Q: What does HSE give for MgLa2MnO6 (No. 148)?
A: The computed band gap is 3.99 eV.

Task: estimate the HSE03 result for Ba2MnO3 (No. 164) (under 16 GPa pressure).
Answer: computed band gap 1.61 eV

Q: What does HSE give for CaTiSeO6 (No. 149) (cell parameters taken from CaGeSeO6)?
A: The computed band gap is 4.13 eV.

Task: estimate the MS0 result for SnGe2Si2 (Imm2) (+1.5% uniaxial strain along [100]).
Answer: computed band gap 0.37 eV